DFT results

* M-phase (P21/c) ZrO<sub>2</sub> (001) film with 2 layers of metal ions and vacuum on both sides, clean slab with optimized in-plane lattice vectors, areas as cleaved: r²SCAN+rVV10 (remark: not checked against measurements; the film left that phase as it relaxed, and what it became depends on the search) average bond length of 2-fold coordinated surface O 1.96 Å, average Bader charge of surface O_2c -1.22 e, average bond length of 4-fold coordinated surface O 2.23 Å, average Bader charge of surface O_4c -1.38 e
* M-phase (P21/c) HfO<sub>2</sub> (011) film with 8 layers of metal ions and vacuum on both sides, bare slab subjected to a biaxial strain of -3%: r²SCAN+rVV10 (remark: not checked against measurements) average bond length of 2-fold coordinated surface O 1.98 Å, average Bader charge of surface O_2c -1.24 e, average bond length of 3-fold coordinated surface O 2.10 Å, average Bader charge of surface O_3c -1.31 e